Simulation summary

[LAK on r²SCAN geometries] amorphous In-Ga-Zn-O (In:Ga:Zn = 1:1:4), O vacancy (charge +1; the missing O was bonded to 4 Zn; nearest metals Zn at 1.9 Å, Zn at 1.9 Å, Zn at 2.7 Å, Zn at 2.7 Å and Zn at 3.4 Å) (remark: not checked against measurements; a learned potential made the glass; it may ionize in a larger cell; this form is never the stable one in HSE06): standard deviation of the full EPR spectrum due to In, Ga and H hyperfine splittings = 10.4 mT, rms width of the whole ESR spectrum from In, Ga and H hyperfine coupling with the dominant nucleus omitted = 7.4 mT, spin participation ratio (as a fraction of a cell of about 160 atoms) = 0.056
[r2SCAN] amorphous In-Ga-Zn oxide (In:Ga:Zn = 5:1:6), interstitial H (charge 0; as H on metal; nearest metals Ga at 1.8 Å, Zn at 2.6 Å, Zn at 2.7 Å, Ga at 2.7 Å and In at 3.1 Å) (remark: not checked against measurements; a learned potential made the glass; this form is never the stable one in HSE06): standard deviation of the full EPR spectrum due to In, Ga and H hyperfine splittings = 17.9 mT, rms width of the whole ESR spectrum from In, Ga and H hyperfine coupling with the dominant nucleus omitted = 7.9 mT, spin participation ratio (as a fraction of a cell of about 160 atoms) = 0.023
[r2SCAN] a-InGaZnO4 (cooling rate 3 K/ps), O vacancy (charge +1; the missing O was bonded to 2 In, 1 Ga and 1 Zn; nearest metals Zn at 1.8 Å, In at 2.0 Å, Ga at 2.1 Å, In at 3.1 Å and Ga at 3.6 Å) (remark: not checked against measurements; a learned potential made the glass; it may ionize in a larger cell; this form is never the stable one in HSE06): standard deviation of the full EPR spectrum due to In, Ga and H hyperfine splittings = 248.0 mT, rms width of the whole ESR spectrum from In, Ga and H hyperfine coupling with the dominant nucleus omitted = 17.9 mT, spin participation ratio (as a fraction of a cell of about 170 atoms) = 0.060
[LAK on r²SCAN geometries] amorphous InZnO_x (In/Zn = 2/1), O vacancy (charge +1; the missing O was bonded to 3 In; nearest metals In at 1.5 Å, In at 1.9 Å, In at 3.4 Å, Zn at 3.5 Å and In at 3.5 Å) (remark: not checked against measurements; a learned potential made the glass; it may ionize in a larger cell; this form is never the stable one in HSE06): standard deviation of the full EPR spectrum due to In, Ga and H hyperfine splittings = 249.4 mT, rms width of the whole ESR spectrum from In, Ga and H hyperfine coupling with the dominant nucleus omitted = 83.4 mT, spin participation ratio (as a fraction of a cell of about 170 atoms) = 0.062
[r2SCAN] amorphous In-Ga-Zn-O (In:Ga:Zn = 1:2:1), interstitial H (charge 0; with a neutral H atom or a hole on O) (remark: not checked against measurements; a learned potential made the glass; such forms are almost never the stable ones; some sites aren't minima in HSE06; some sites ionize in HSE06): square root of the second central moment of the full In, Ga and H EPR hyperfine pattern (mean over 9 sites) = 19.6 mT, σ of the entire EPR pattern (In, Ga and H hfs), min of 9 sites = 13.9 mT, SD of the complete ESR hyperfine pattern from In, Ga and H (maximum of 9 sites) = 28.3 mT, standard deviation (1σ) across 9 sites of the overall rms ESR linewidth from In, Ga and H hyperfine coupling = 3.9 mT
[r2SCAN] amorphous InZnO_x (In/Zn = 1/1), O vacancy holding two H (charge +1; as two H on metals; the missing O was bonded to 2 In and 1 Zn; nearest metals Zn at 1.8 Å, In at 2.1 Å, In at 2.2 Å, In at 3.2 Å and In at 3.4 Å) (remark: not checked against measurements; a learned potential made the glass; the structure isn't a minimum in HSE06; this form is never the stable one in HSE06): standard deviation of the full EPR spectrum due to In, Ga and H hyperfine splittings = 14.1 mT, rms width of the whole ESR spectrum from In, Ga and H hyperfine coupling with the dominant nucleus omitted = 10.5 mT, spin participation ratio (as a fraction of a cell of about 160 atoms) = 0.090
[r2SCAN] amorphous In-Ga-Zn oxide (In:Ga:Zn = 10:1:1), O vacancy (charge +1; the missing O was bonded to 3 In; nearest metals In at 1.7 Å, In at 2.1 Å, In at 2.7 Å, In at 3.0 Å and In at 3.5 Å) (remark: not checked against measurements; a learned potential made the glass; the structure isn't a minimum in HSE06; this form is never the stable one in HSE06): standard deviation of the full EPR spectrum due to In, Ga and H hyperfine splittings = 299.4 mT, rms width of the whole ESR spectrum from In, Ga and H hyperfine coupling with the dominant nucleus omitted = 35.0 mT, spin participation ratio (as a fraction of a cell of about 180 atoms) = 0.049
[HSE06 on r²SCAN geometries] amorphous In-Ga-Zn oxide (In:Ga:Zn = 2:1:1), O vacancy (charge +1; the missing O was bonded to 4 In; nearest metals In at 1.9 Å, In at 2.3 Å, In at 2.5 Å, In at 2.7 Å and In at 3.6 Å) (remark: not checked against measurements; a learned potential made the glass; this form is never the stable one in HSE06): standard deviation of the full EPR spectrum due to In, Ga and H hyperfine splittings = 257.8 mT, rms width of the whole ESR spectrum from In, Ga and H hyperfine coupling with the dominant nucleus omitted = 41.0 mT, spin participation ratio (as a fraction of a cell of about 170 atoms) = 0.047
[LAK on r²SCAN geometries] amorphous GaZnO_x (Ga/Zn = 1/1), O vacancy (charge +1; the missing O was bonded to 2 Ga and 1 Zn; nearest metals Ga at 1.8 Å, Zn at 2.1 Å, Ga at 2.6 Å, Zn at 3.2 Å and Ga at 3.5 Å) (remark: not checked against measurements; a learned potential made the glass; this form is never the stable one in HSE06): standard deviation of the full EPR spectrum due to In, Ga and H hyperfine splittings = 93.4 mT, rms width of the whole ESR spectrum from In, Ga and H hyperfine coupling with the dominant nucleus omitted = 3.9 mT, spin participation ratio (as a fraction of a cell of about 160 atoms) = 0.035
[HSE06 on r²SCAN geometries] amorphous In-Ga-Zn-O (In:Ga:Zn = 3:1:1), O vacancy (charge +1; the missing O was bonded to 3 In and 1 Ga; nearest metals In at 1.9 Å, Ga at 2.0 Å, In at 2.7 Å, In at 2.7 Å and In at 3.6 Å) (remark: not checked against measurements; a learned potential made the glass; this form is never the stable one in HSE06): standard deviation of the full EPR spectrum due to In, Ga and H hyperfine splittings = 262.9 mT, rms width of the whole ESR spectrum from In, Ga and H hyperfine coupling with the dominant nucleus omitted = 22.8 mT, spin participation ratio (as a fraction of a cell of about 170 atoms) = 0.050
[LAK on r²SCAN geometries] amorphous InZnO_x (In/Zn = 5/1), O vacancy (charge +1; the missing O was bonded to 3 In; nearest metals In at 2.3 Å, In at 2.4 Å, In at 2.8 Å, In at 3.0 Å and In at 3.2 Å) (remark: not checked against measurements; a learned potential made the glass; it may ionize in a larger cell; this form is never the stable one in HSE06): standard deviation of the full EPR spectrum due to In, Ga and H hyperfine splittings = 437.7 mT, rms width of the whole ESR spectrum from In, Ga and H hyperfine coupling with the dominant nucleus omitted = 30.4 mT, spin participation ratio (as a fraction of a cell of about 170 atoms) = 0.048
[LAK on r²SCAN geometries] amorphous In-Ga-Zn-O (In:Ga:Zn = 1:3:2), O vacancy holding one H (charge 0; as H on metal; the missing O was bonded to 2 Ga and 1 Zn; nearest metals Ga at 1.6 Å, Ga at 1.9 Å, Zn at 2.2 Å, Ga at 3.2 Å and Ga at 3.3 Å) (remark: not checked against measurements; a learned potential made the glass; this form is never the stable one in HSE06): standard deviation of the full EPR spectrum due to In, Ga and H hyperfine splittings = 91.7 mT, rms width of the whole ESR spectrum from In, Ga and H hyperfine coupling with the dominant nucleus omitted = 7.4 mT, spin participation ratio (as a fraction of a cell of about 170 atoms) = 0.037